Task: estimate the r2SCAN+rVV10 result for the band of the skeletal bend at C bonded to three C and Ru (the 3rd highest in wavenumber of 3 such; 2 modes per cell) at the reacting site after the step Ru(dmbd)(CO)3 → Ru(dmbd)(CO)2* + CO* (dmbd = 2,3-dimethylbutadiene) on pristine Mo(110) slab (slab model with a cell area of 1.1 nm²) (remark: the product may have lower forms).
Answer: portion of the band attributable to the stated motion 35 %

Q: What does PBEsol ΔSCF on r2SCAN+rVV10 geometries give for a surface O atom (bonded to 2 H and Hf; donating an H bond to F; 0.2 Å above the adsorbate-free surface's top heavy atom) beside reacted HF (split into F (on Hf) and H (on O)) on hydroxylated monoclinic HfO2(-111), with 2.3 terminal OH, 2.3 bridging OH and 2.3 H2O per nm² (coverage 0.76 per nm²) (remark: its lab check passed, but had no case like this; other products may be lower)?
A: The O 1s BE (vs. E_vac of the adsorbate-free surface, one-point calibration to experiment) is 538.45 eV and the ΔBE(O 1s) vs. the substrate peak is 3.57 eV.

Task: estimate the rev-vdW-DF2 result for the reaction Cu(dmap)2(a) → Cu(CH3N(CH3)CH2C(CH3)O)(dmap)(a) + H(a) on Al-terminated θ-CuAl2(001) predosed with 5.5 C2H5 per nm² (1.83 nm² cell, dmap: 1-dimethylamino-2-propoxide) (remark: this method missed its lab check on clean surfaces' barriers; the surface itself rearranges; the layer rearranges into a higher form than its reference, and a lower one may exist; an adsorbed state may be short-lived; it may split as it lands).
Answer: barrier height from the adsorbed reactant to the transition state 2.14 eV

Task: estimate the rev-vdW-DF2 result for an ordered monolayer of the phosphonic acid C10H6F17O3P (R-PO(OH)2 → RPO3* + H2, R = 1H,1H,2H,2H-perfluorodecyl) on pristine (111) facet of Pt (areal density 2.5 nm⁻², 1-molecule supercell) (remark: not checked against measurements).
Answer: grafting energy per molecule from the vapour onto the ungrafted surface (favourable when negative) -0.42 eV, reaction energy per unit area relative to the uncoated surface and gas-phase molecules (negative = favorable) -1.0 eV/nm² and Φ_bare 5.99 eV

Q: What does r2SCAN on r2SCAN+rVV10 geometries give for one N2 molecule in Na2Si2O5 with an amorphous structure (remark: not checked against measurements; a learned potential made the glass)?
A: The solution energy E_sol at the lowest-energy site (gas-phase reference, negative = bound, median over 5 simulation cells) is 0.17 eV.

Task: estimate the r2SCAN result for an O atom (bonded to 2 In and 1 Ga; 2.77 Å from the defect) at an O vacancy holding one H (charge +1; as H on metal; the missing O was bonded to 3 Ga; nearest metals Ga at 2.0 Å, Ga at 2.1 Å, Ga at 2.2 Å, In at 3.5 Å and In at 3.7 Å) in amorphous oxide of In and Ga in the atomic ratio 1:5 (remark: such values missed their lab check; a learned potential made the glass).
Answer: ¹⁷O NMR quadrupolar coupling parameter C_Q 5.35 MHz and asymmetry parameter of the nuclear quadrupole interaction 0.89

Task: estimate the rev-vdW-DF2 result for an ordered monolayer of C6H6O (R-OH → RO* + H*, R = phenyl, H* on a surface anion) on bare tetragonal SrTiO3(001), TiO2-ended (areal density 4.95 nm⁻², 3-molecule supercell) (remark: this kind of calculation missed its lab check; such tilts were far too large).
Answer: average tail tilt angle from the surface normal 22.7 degrees

Task: estimate the r2SCAN-D4/SMD//B3LYP-D4 with no outer waters result for the aqueous conversion of [In(CH2N5)2(OH)(H2O)3] (distorted octahedral, singlet, ligand bound by 2 ring N) to [In(CH2N5)(CH3N5)(OH)2(H2O)] (trigonal bipyramidal, singlet, ligand bound by 2 ring N, protonated at ring N) (balanced by liquid water; ligand, in any protonation state: 5-aminotetrazolate) (remark: not checked against measurements).
Answer: standard ΔG at 25 °C 0.9 kJ/mol

Task: estimate the HSE06 result for vanadium incorporated on the Al sublattice in rhombohedral perovskite LaAlO3 (net magnetization 2 μB (q = 0), 3 μB (q = -1)) (remark: such values missed their lab check).
Answer: photoluminescence linewidth at 0 K for recombination of a valence-band hole with the defect in charge state -1 0.55 eV

Task: estimate the RPBE result for a single Cu adatom on Ti(0001) under 1.5% of biaxial compression (remark: not checked against measurements).
Answer: surface migration energy by the hopping mechanism, easiest direction 0.020 eV

Q: What does DD-PBE0 on HSE06 geometries give for a defect pair of a Mg substitutional and a Be substitutional in diamond (C) (charge 0, spin 1, about C3v symmetry, nucleus: C with 4 C at 1.53 to 1.54 Å, 2.39 Å from the atom with the most spin, mean of 6 alike)?
A: The carbon-13 contact hyperfine coupling is 11.4 MHz, the dipolar part of the ¹³C hyperfine interaction, (A∥ − A_iso)/2 is 2.33 MHz and the Voronoi atomic spin population ρ is 0.033 electrons.

Task: estimate the TASK result for a missing oxygen atom near the interface of o-HfO2(100) on a-SiO2 (depth 3.0 Å in o-HfO2 (from interface 2), 4-fold Hf-coordinated site) (remark: one site in one model; the same calculation in HSE06 missed its lab check).
Answer: effective electron correlation energy, U_eff, of the defect in charge state 0 1.38 eV and effective electron correlation energy, U_eff, of the defect in charge state -1 -0.31 eV

Task: estimate the r2SCAN result for solute Cd atoms in orthorhombic NiSi (Pnma) (Δμ_i ≤ 0 and vacancy E_f ≥ 0 as the only bounds on the rich limits, no limits from other compounds) (remark: not checked against measurements).
Answer: activation energy for interstitial diffusion at equilibrium under Ni-rich conditions, referenced to the most stable site 5.11 eV and activation energy for interstitial diffusion at equilibrium under Si-rich conditions, referenced to the most stable site 4.16 eV

Q: What does B3LYP-D4/C-PCM give for the second intermediate in the aqueous cleavage of the Si-O bond of Si(OH)2-O in the ring Si(OH)2O(SiH2O)3 (a cluster model of SiO2) by two HF (3 further explicit waters, etchant at 1 mol/L, its parts already together, associative path; at this point: adduct)?
A: The Si–O distance to the leaving group is 1.652 Å, the interatomic distance between Si and F in the new bond is 1.708 Å and the entering group–reaction centre–leaving group bond angle is 93 degrees.

Q: What does r2SCAN with half a core hole give for a hydroxyl's O at interstitial H (charge +1) in amorphous oxide of In and Zn in the atomic ratio 2:1 (remark: such values missed their lab check; a learned potential made the glass; some sites aren't minima in HSE06; some sites include a lasting rearrangement of the glass)?
A: The mean O K-edge threshold shift with respect to the defect-free structure at the same site, 10 sites bonded to 3 In is 2.11 eV, the mean change in the oxygen K-edge X-ray absorption onset energy of the same atom on introducing the defect (3 sites coordinated to 1 In and 1 Zn) is 1.94 eV, the mean change in the oxygen K-edge X-ray absorption onset energy of the same atom on introducing the defect (4 sites coordinated to 1 In and 2 Zn) is 2.13 eV, the average shift in the center of gravity of the O K-edge absorption spectrum relative to the same atom without the defect (32 sites) is 1.50 eV, the minimum signed shift among 32 sites of the O K-edge NEXAFS centroid from that of the same atom in the defect-free cell is 1.17 eV and the ΔE_centroid (O K-edge XAS, same atom with defect minus without, max over 32 sites) is 2.11 eV.

Q: What does binary-encounter-Bethe (BEB) theory on G0W0 levels//ωB97X-D3(BJ) give for gaseous [TaF5]2 (name: tantalum pentafluoride dimer) (remark: not checked against measurements)?
A: The Maxwellian-averaged ionization rate coefficient at an electron temperature of 2 eV is 3e-17 m³/s, the Maxwellian-averaged ionization rate coefficient at an electron temperature of 3 eV is 6.2e-16 m³/s, the Maxwellian-averaged ionization rate coefficient at an electron temperature of 5 eV is 8.1e-15 m³/s and the Maxwellian-averaged ionization rate coefficient at an electron temperature of 10 eV is 7e-14 m³/s.

Task: estimate the transition-state theory with Eckart tunneling on r2SCAN-D4//ωB97X-D3(BJ) result for the gas-phase exchange reaction between SiF4 and Si(CH3)3N(CH3)2 to form SiF3N(CH3)2 + SiF(CH3)3 (remark: not checked against measurements).
Answer: common logarithm of the high-pressure limiting rate coefficient in cm³ molecule⁻¹ s⁻¹ at 100 °C -24.8, common logarithm of the high-pressure limiting rate coefficient in cm³ molecule⁻¹ s⁻¹ at 200 °C -23.0, common logarithm of the high-pressure limiting rate coefficient in cm³ molecule⁻¹ s⁻¹ at 300 °C -21.7 and common logarithm of the high-pressure limiting rate coefficient in cm³ molecule⁻¹ s⁻¹ at 400 °C -20.8

Q: What does r2SCAN give for Be on Si's site in Ni2Si (Pnma)?
A: The Bader charge on Be is 1.51 e, the Be magnetic moment is 0 μ_B, the relaxation volume ΔV_rel is -4.0 Å³ and the minimum Be-Ni distance is 2.26 Å.

Q: What does PBEsol on r2SCAN geometries give for Sc diffusion via vacancies in cubic NiAl (Pm-3m) (substituting for Al, as a complex with a vacant Al site) (remark: not checked against measurements; in the lowest pair an atom of Ni has filled the Al vacancy and left its own site empty)?
A: The solute–vacancy binding energy (positive = attractive) is 0.31 eV.

Task: estimate the HSE06 result for a defect pair of the O vacancy and Ga incorporated on the Zr sublattice in baddeleyite (ZrO2) (charge -2, spin 1/2, on the O site with 3 Zr at a mean 2.09 Å, about C1 symmetry, nucleus: Zr with 6 O at 2.11 to 2.26 Å, with the most spin) (remark: hardly checked against measurements for such a metal; the orbital term is left out, and may be large; the isotropic part lacks core polarization).
Answer: ⁹¹Zr anisotropic hyperfine coupling constant b (A∥ = a + 2b) 12.7 MHz

Q: What does r2SCAN ΔSCF on r2SCAN+rVV10 geometries give for a C atom (in C2H6N; bonded to 3 H and N; one of 2 alike) of reacted Sn(NMe2)4 (split into C6H18N3Sn (on Al) and C2H6N (on Al)) on pristine aluminum (111) substrate (areal coverage of 0.91 per square nanometer) (remark: not checked against measurements; other products may be lower)?
A: The vacuum-referenced C 1s binding-energy shift (using the adsorbate-free surface work function) relative to C bonded to 3 H and N in gaseous Sn(NMe2)4 is -1.46 eV, the initial-state ΔBE of C 1s (reference: C bonded to 3 H and N in Sn(NMe2)4 vapor, work function of the adsorbate-free surface added) is 0.45 eV and the final-state (screening) part of the C 1s shift (relative to C bonded to 3 H and N in gaseous Sn(NMe2)4, after adding the adsorbate-free surface's work function) is -1.91 eV.

Q: What does binary-encounter-Bethe (BEB) theory on G0W0 levels//ωB97X-D3(BJ) give for gaseous HfBr(NMe2)2 (name: bromobis(dimethylamido)hafnium) (remark: not checked against measurements)?
A: The maximum total electron-impact ionization cross section is 27.0 Å² and the electron energy at the peak of the ionisation cross section is 68 eV.

Q: What does r2SCAN+rVV10 give for one N2 molecule in hydrogenated amorphous silicon nitride (SiN:H) with 20% H (modelled as Si44N62H26) (at one cell's bottleneck, in a ring of 10 Si and 10 N atoms, centred 1.68 Å from the nearest atom of the undisturbed glass, closest contact N to H 2.06 Å) (remark: the glass is a bond-switching model; for the intact gas, which may also react with the glass)?
A: The hop length d over the migration barrier is 4.0 Å, the maximum net host-atom displacement Δr_max for the jump is 0.6 Å, the barrier height of that single hop above the higher of its two minima, at coarser numerical settings is 0.04 eV and the ΔE‡ for that one hop from the deeper to the shallower site (coarser settings) is 1.59 eV.

Task: estimate the rev-vdW-DF2 result for SiH3SiH2 on the Si-terminated (112) surface of tetragonal WSi2 bearing 4.0 N(CH3)2 species per nm² (periodic surface cell of 1.24 square nanometres).
Answer: total net Bader charge summed over the adsorbate atoms -0.10 e, work function change upon adsorption, ΔΦ 0.28 eV and top harmonic vibrational frequency of the adsorbed species 2153 1/cm